r2SCAN run on rhombohedral Zn3Mg2S4Te (R3m, no. 160) finished: formation enthalpy = -1.06 eV/atom